First-principles data

TASK gives a stack of monoclinic HfO2(001) on amorphous SiO2 (at interface 1) (remark: one small model of the interface; the same calculation in HSE06 missed its lab check) a valence band offset (VBM of monoclinic HfO2 less that of amorphous SiO2) of 0.47 eV and a conduction band offset (CBM of amorphous SiO2 less that of monoclinic HfO2) of 2.52 eV.

DFT-HSE06 gives a Si(001) substrate with a SiO2 interfacial layer (IL) under Al2O3 (interface 3, the second interface of SiO2 with Al2O3) (remark: one small model of the interface; this method missed its lab check) a VB offset (positive when the VBM of a-SiO2 lies above that of a-Al2O3) of -0.48 eV and a conduction band edge offset between amorphous SiO2 and amorphous Al2O3 (positive when the SiO2 edge is lower) of -1.56 eV.

TASK predicts that fully strained Al0.5Ga0.5N on GaN(0001) (interface 2, between N-face (000-1) GaN and Al0.5Ga0.5N) (remark: the alloy is an ordered stand-in; the same calculation in HSE06 missed its lab check) has a valence band offset (VBM of GaN less that of Al0.5Ga0.5N) of 0.36 eV.

DFT-HSE06 predicts that a stack of SiO2 on Si(110) (model 2) (interface 1) (remark: one small model of the interface; this method missed its lab check) has a hole barrier from Si into amorphous SiO2 (VBM of Si minus VBM of amorphous SiO2) of 3.63 eV and a conduction band step going from Si up to amorphous SiO2 of 2.72 eV.

TASK predicts that a stack of nitrided SiO2 on the polar faces of 4H-SiC (interface 2, the C face, (000-1), of 4H-SiC against nitrided SiO2) (remark: one small model of the interface; the same calculation in HSE06 missed its lab check) has a valence band offset (VBM of 4H-SiC less that of amorphous SiO2) of 2.09 eV and a conduction band offset (CBM of amorphous SiO2 less that of 4H-SiC) of 3.45 eV.

r²SCAN+rVV10 predicts that a stack of h-BN on monolayer WSe2 (at interface 2) (remark: the same calculation in HSE06 missed its lab check) has a valence band offset (VBM of monolayer WSe2 less that of h-BN) of 1.11 eV and a conduction band offset (CBM of h-BN less that of monolayer WSe2) of 2.22 eV.

DFT-r2SCAN gives a stack of La-doped HfO2/SiO2 on Si(001) (interface 2, the first interface of SiO2 with HfO2) (remark: one small model of the interface; the same calculation in HSE06 missed its lab check) a VB offset (positive when the VBM of a-SiO2 lies above that of a-HfO2) of -1.26 eV and a conduction band edge offset between amorphous SiO2 and amorphous HfO2 (positive when the SiO2 edge is lower) of -0.66 eV.

TASK gives a stack of Si3N4 on Si(001) (interface 1) (remark: one small model of the interface; the same calculation in HSE06 missed its lab check) a hole barrier from Si into amorphous Si3N4 (VBM of Si minus VBM of amorphous Si3N4) of 1.40 eV and a conduction band step going from Si up to amorphous Si3N4 of 2.11 eV.

HISS predicts that a stack of SiO2 on GaN(1-100) (at interface 1) (remark: one small model of the interface; the same calculation in HSE06 missed its lab check) has a hole barrier from GaN into amorphous SiO2 (VBM of GaN minus VBM of amorphous SiO2) of 1.15 eV and a ΔEC = EC(a-SiO2) − EC(GaN) of 3.33 eV.

TASK predicts that a stack of HfO2 on In-terminated InAs(001) (interface 1, the upper cation-terminated (001) face of InAs against HfO2) (remark: one small model of the interface; the same calculation in HSE06 missed its lab check) has a hole barrier from InAs into amorphous HfO2 (VBM of InAs minus VBM of amorphous HfO2) of 2.01 eV and a ΔEC = EC(a-HfO2) − EC(InAs) of 2.73 eV.

rev-vdW-DF2 with spin-orbit coupling predicts that a WS2/CuInP2Se6 heterostructure (monolayer on polar monolayer) (2×2-on-1×1 interface, polar layer strained to the common lattice, with both its dipole and its Cu side facing away from WS2) (remark: not checked against measurements) has a VBO (WS2 − polar layer) of 0.017 eV and a valence band maximum of WS2 relative to the vacuum level below the polar layer of -5.354 eV.

HISS gives a stack of GeO2 on Ge(001) (model 2) (at interface 2) (remark: one small model of the interface; the same calculation in HSE06 missed its lab check) a hole barrier from Ge into amorphous GeO2 (VBM of Ge minus VBM of amorphous GeO2) of 3.86 eV and a conduction band step going from Ge up to amorphous GeO2 of 1.49 eV.

HSE06 on r²SCAN+rVV10 geometries gives monolayer MoS2 on a polar monolayer of CuBiP2S6 (2×2 on 1×1 cells, the polar layer strained to fit, the polar layer's dipole towards MoS2, which lies on its side with the Cu) (remark: not checked against measurements) a VBO (MoS2 − polar layer) of 0.325 eV, a valence band maximum of MoS2 relative to the vacuum level below the polar layer of -6.532 eV and an ECB of MoS2 on the vacuum scale (zero in the vacuum beneath the polar layer) of -4.463 eV.

optB86b-vdW predicts that a HfSe2/CuInP2Se6 heterostructure (monolayer on polar monolayer) (√3×√3 on 1×1, 30° twist, polar layer lattice-matched by strain, its polarization P directed away from HfSe2, contact at its Cu-free surface) (remark: not checked against measurements) has a VBO (HfSe2 − polar layer) of 0.287 eV, a valence band maximum of HfSe2 relative to the vacuum level below the polar layer of -5.273 eV, a conduction band offset ΔEc (HfSe2 minus polar layer) of -0.170 eV and an ECB of HfSe2 on the vacuum scale (zero in the vacuum beneath the polar layer) of -4.789 eV.

optB86b-vdW gives the BN/In2Te3 heterobilayer with polar α-In2Se3-type In2Te3 (√3×√3 on 1×1 cells, rotated by 30°, the polar layer strained to fit, the polar layer's dipole away from BN, which lies on its sixfold side) (remark: not checked against measurements) a VBO (BN − polar layer) of -0.651 eV and a valence band maximum of BN relative to the vacuum level below the polar layer of -5.422 eV.

HISS predicts that a Si(001) substrate with a SiO2 interfacial layer (IL) under Hf0.5Zr0.5O2 (interface 2, the first interface of SiO2 with Hf0.5Zr0.5O2) (remark: one small model of the interface; the same calculation in HSE06 missed its lab check) has a VB offset (positive when the VBM of a-SiO2 lies above that of a-Hf0.5Zr0.5O2) of -0.45 eV and a conduction band edge offset between amorphous SiO2 and amorphous Hf0.5Zr0.5O2 (positive when the SiO2 edge is lower) of -1.98 eV.